cubic InPtZr6 [Pm-3, #200] was studied in PET-MAD-S 1.6 (machine-learned potential), where its formation energy per atom equals -0.40 eV/atom.

orthorhombic Ti2HfN [Cmmm, #65] was studied in PET-OMat-S (machine-learned potential), where its formation energy per atom equals -1.03 eV/atom.

Within DFT-HSE06, tetragonal Zn6NbTi [P4/mmm, #123] is found to have a formation energy per atom of -0.16 eV/atom.

CaPdPtGa2 [I-4m2] was studied in PET-OMat-S (machine-learned potential), where its formation energy per atom equals -0.76 eV/atom.

trigonal AlGaNP [P3m1, #156] was studied in DFT-r2SCAN, where its formation energy per atom equals -0.51 eV/atom.

tetragonal Au3Sc2Y [P4/mmm, #123] was studied in DFT-HSE06 (remark: doubtful: it includes the strain energy of another functional's geometry), where its formation energy per atom equals -0.86 eV/atom.

monoclinic AlCoSi [P21/m, #11] was studied in AM05, where its formation energy per atom equals -0.51 eV/atom.

Nb2AlSb3 [P-4m2] was studied in DFT-HSE06 (remark: doubtful: it includes the strain energy of another functional's geometry), where its formation energy per atom equals -0.41 eV/atom.

rhombohedral GaMo2C [R3m, #160] was studied in optB86b-vdW, where its formation energy per atom equals -0.17 eV/atom.

Within DFT-HSE06, tetragonal CuMg4Si [I422, #97] is found to have a formation energy per atom of -0.08 eV/atom.

tetragonal Al5Ag3 [P4mm, #99] was studied in DFT-HSE06 (remark: doubtful: it includes the strain energy of another functional's geometry), where its formation energy per atom equals -0.02 eV/atom.

Within DFT-HSE06, ZrV3Co2 [Fmm2] is found to have a formation energy per atom of 0.13 eV/atom.